Calculated properties

Calculations on free carriers (electrons) in molybdic anhydride (MoO<sub>3</sub>) in Pc, monoclinic with HSE06+SOC yield a (S²σ/τ)_max at T = 300 K of 17 ×10¹⁰ W/(m K² s), a (S²σ/τ)_max at T = 600 K of 37 ×10¹⁰ W/(m K² s) and a (S²σ/τ)_max at T = 900 K of 51 ×10¹⁰ W/(m K² s).

Calculations on holes in potassium closo-hexaborate (K<sub>2</sub>B<sub>6</sub>H<sub>6</sub>) in Fm-3m, cubic with HSE06+SOC (remark: The holes are so heavy that they may hop rather than move in bands, which the calculation assumes) yield a (S²σ/τ)_max at T = 300 K of 24 ×10¹⁰ W/(m K² s), a (S²σ/τ)_max at T = 600 K of 26 ×10¹⁰ W/(m K² s) and a (S²σ/τ)_max at T = 900 K of 24 ×10¹⁰ W/(m K² s).